{"compound": "elementary step Al(CH3)2F* + * → Al(CH3)F* + CH3* on Rh(111)", "method": "rev-vdW-DF2", "remark": "this method missed its lab check", "energy barrier for the surface reaction from the adsorbed initial state [eV]": 0.03, "energy of the activated complex relative to the reactant in the gas phase [eV]": -1.92}
{"compound": "elementary step MoO(OH)Cl2* + * → MoO2Cl2* + H* on Mo(110)", "method": "optB88-vdW//rev-vdW-DF2", "remark": "the same calculation in rev-vdW-DF2 missed its lab check", "energy barrier for the surface reaction from the adsorbed initial state [eV]": 0.58}
{"compound": "reaction Ru(cymene)(tmm)* → Ru(CH2C(CH)CH2)(cymene)* + H* on Ru(0001)", "system": "cymene: p-cymene, tmm: trimethylenemethane", "method": "r2SCAN+rVV10//rev-vdW-DF2", "remark": "the same calculation in rev-vdW-DF2 missed its lab check; the path may rise further; only an estimate, as no saddle converged", "energy barrier for the surface reaction from the adsorbed initial state [eV]": 0.63, "energy of the activated complex relative to the reactant in the gas phase [eV]": -1.65}
{"compound": "CCC* → C2* + C* on Ir(211)", "method": "rev-vdW-DF2", "remark": "this method missed its lab check; the barrier may be too low, as DFT didn't follow the whole path", "energy barrier for the surface reaction from the adsorbed initial state [eV]": 1.30}
{"compound": "the reaction CH3NHCH2* → CH3NHCH* + H* on W(110)", "method": "rev-vdW-DF2", "remark": "this method missed its lab check", "energy barrier for the surface reaction from the adsorbed initial state [eV]": 0.51}
{"compound": "*Al(N(CH3)2)3Cl → *Al(N(CH3)2)2Cl + *N(CH3)2 on RhAl(110) (Al/Rh termination)", "method": "r2SCAN+rVV10//rev-vdW-DF2", "remark": "the same calculation in rev-vdW-DF2 missed its lab check; the barrier may be too low, as DFT didn't follow the whole path", "energy barrier for the surface reaction from the adsorbed initial state [eV]": 0.70}